Formula & Case & Method & Remark & Result \\
\hline
TiCl4 on a fluorinated rutile SnO2(110) slab with 4.7 terminal and 4.7 bridging F per square nanometre & undissociated, 0.78 molecules/nm² & r2SCAN+rVV10 & the gap nearly closes, so it's sensitive to the cell and method & surface distortion energy 0.21 eV; energy cost of distorting the adsorbate from its free geometry to its adsorbed geometry 0.92 eV; interaction energy (E_int) of the distorted fragments, adsorbate and surface -1.69 eV; ΔEc,nl on adsorption (nonlocal dispersion term) -0.43 eV; ΔZPVE upon adsorption 0.02 eV; highest adsorbate harmonic frequency 454 cm⁻¹ \\
SiI4 adsorbed on H-terminated Si(111), with one H on each top Si atom & undissociated, 0.87 molecules/nm² & r2SCAN+rVV10 & - & minimum nonbonded I(ads)···H(surf) distance 3.30 angstrom; largest Δd(I-Si) on adsorption 0.003 angstrom \\